Calculated properties

one F atom replacing one O atom in amorphous In-Ga-Zn oxide (In:Ga:Zn atomic ratio 2:1:3), O site with initial bond lengths O–In = 2.05, 2.28, 2.29 Å and O–Zn = 2.16 Å; r²SCAN (remark: a learned potential made the glass; not checked against measurements; one site in one model); incorporation energy of ½F2 into the O vacancy (initial charge 0, final charge +1, Fermi energy at the CBM, negative if exothermic): -4.73 eV; incorporation energy of ½F2 into the O vacancy (initial charge +2, final charge +1, Fermi energy at the CBM, negative if exothermic): -3.77 eV